Simulation summary

Ir(CH$_{2}$CHCH$_{2}$) adsorbed on N-precovered Ir(111) with 5.8 N atoms per nm², surface cell area 1.03 nm² | rev-vdW-DF2 | shortest bond from adsorbate Ir to surface Ir 2.56 Å | longest Ir-C bond length within the adsorbate 2.12 Å | longest C-H bond length within the adsorbate 1.10 Å | longest C-C bond length within the adsorbate 1.44 Å